Simulation summary

Within hybrid DFT (HSE06), PtNiCo4Fe2B4 in Amm2 (remark: doubtful: the cell and its end members may not have kept one structure) is found to have an energy of mixing from FeCo2NiB2 and FeCo2PtB2 in the Fmm2 structure of -17.64 meV/atom.